reaction NiCp(NO)* → Ni(NO)* + (Cp)* on Al/Ni-terminated NiAl(110) precovered with 22.4 Ni per nm², periodic surface cell of 0.94 square nanometres
functional: optB88-vdW//rev-vdW-DF2
remark: the same calculation in rev-vdW-DF2 missed its lab check on clean surfaces' barriers; the surface itself rearranges; the layer rearranges into a higher form than its reference, and a lower one may exist; the clean surface was searched harder than the layer; only an estimate, as no saddle converged; it binds differently on the clean surface
change in transition-state energy from the clean surface, with both energies relative to the gas: -2.69 eV